We ran HSE06 on r2SCAN+rVV10 geometries on a freestanding anatase (I41/amd) TiO2 (001) slab with 6 cation layers (εxx = εyy = +2%, clean slab) (remark: not checked against measurements; these methods wrongly put other TiO2 phases below rutile) and found that its energy relative to the bulk rutile (P42/mnm) phase without strain is 293.7 meV per cation and its energy of the equally strained crystal that it was cut from relative to the bulk rutile (P42/mnm) phase without strain is -53.1 meV per cation.